{"formula": "O-covered Rh(111) surface at θ = 0.25 ML", "xc": "r²SCAN+rVV10", "remark": "the slab's magnetism may be an artefact; the added element's arrangement is assumed", "work function [eV]": 5.75}
{"formula": "CuAl2", "sg": "I4/mcm", "case": "(3 1 0) face, outer planes as cut: Al/Al/Cu2/Al at depths of 0.0/0.1/0.4/0.6 Å, axes: 6.0 × 6.0 × 4.9 Å", "xc": "rev-vdW-DF2", "remark": "not checked against measurements", "work function [eV]": 4.58}
{"formula": "Al3Ti", "sg": "I4/mmm", "case": "(1 1 0) face, outer planes as cut: AlTi/Al2/AlTi/Al2 at depths of 0.0/1.4/2.7/4.1 Å, axes: 3.8 × 3.8 × 8.6 Å", "xc": "RPBE//rev-vdW-DF2", "remark": "not checked against measurements", "work function [eV]": 4.00}
{"formula": "MoSi2", "case": "(5 4 -3) face, C11b structure, unreconstructed, vicinal to (110)", "xc": "RPBE on rescaled PBEsol geometries", "remark": "not checked against measurements", "work function [eV]": 4.01}
{"formula": "HfSi", "sg": "Pnma", "case": "(2 1 0) face, outer planes as cut: Si2/Hf2/Hf2/Si2 at depths of 0.0/0.2/0.7/0.8 Å, axes: 6.9 × 3.8 × 5.2 Å", "xc": "rev-vdW-DF2", "remark": "not checked against measurements", "work function [eV]": 4.36}
{"formula": "Ir", "sg": "Fm-3m", "case": "(5 0 1) face, unreconstructed, vicinal to (100)", "xc": "r²SCAN+rVV10 on rescaled PBEsol geometries", "remark": "not checked against measurements", "work function [eV]": 5.43, "measured": "Ir (fcc (A1), Fm-3m): work function 5.4 eV"}
{"formula": "Al", "sg": "Fm-3m", "case": "(111) cleavage with Os replacing Al atoms at the fracture plane, 3.63 Os per nm² or 1 per 4 primitive cells of the plane, neutral cell, cut between atomic planes 2.30 Å apart, with Os on the relaxed surface after cleaving", "xc": "r2SCAN", "work function (of the face with Os) [eV]": 4.34}
{"formula": "NiSi", "sg": "Pnma", "case": "(1 1 0) face, outer planes as cut: Si/Ni2/Si/Si at depths of 0.0/0.5/1.0/1.4 Å, axes: 5.2 × 3.4 × 5.6 Å", "xc": "r²SCAN+rVV10//rev-vdW-DF2", "remark": "not checked against measurements", "work function [eV]": 4.81, "measured": "NiSi (Pnma): work function 4.82 eV"}